DFT results

Task: estimate the r2SCAN+SOC result for tetragonal Hf-Ti-Rh compound Hf<sub>3</sub>TiRh<sub>2</sub> (P4mm).
Answer: volume per atom 17.7 Å³ per atom

Q: What does DFT-r2SCAN give for Sn7Si (P-43m)?
A: The volume per atom is 33.2 Å³ per atom.